According to HSE06, NaSrHgBi (F-43m) ((001) biaxial strain, ε = -4.5%) has a volume of 29.2 Å³ per atom.

According to PBEsol, V7Co (Pm-3) (on the lattice of Ta7Co) has a density of states within about 0.2 eV of the Fermi level of 1.734 states/eV per atom.

At the PBEsol level, U2CoPtGe (Pmc21) shows a density of 15.25 g/cm³, a mean distance to the nearest neighbour of 2.494 Å, a lattice constant a of 3.341 Å, a lattice constant b of 6.914 Å, a lattice constant c of 7.569 Å and a mean distance from the Ge site to its 14 nearest neighbours of 3.118 Å.

According to PET-OMAD-S (machine-learned potential), BaCuTeF (P4/nmm) has a volume of 22.2 Å³ per atom.